{"formula": "rock-salt VH", "sg": "Fm-3m", "xc": "PBE", "remark": "without LO-TO splitting", "top zone-centre optical mode [1/cm]": 995}